{"compound": "polar orthorhombic Hf₀.₇₅Zr₀.₂₅O₂ with Ti substituting for 6.25% of the cations", "system": "stress-free, one quasi-random Hf23Zr7Ti2O64 cell", "method": "r2SCAN+rVV10", "mean Bader charge of Ti [e]": 2.36, "mean Bader charge of Hf [e]": 2.73, "mean Bader charge of Zr [e]": 2.69, "mean Bader charge of O [e]": -1.35}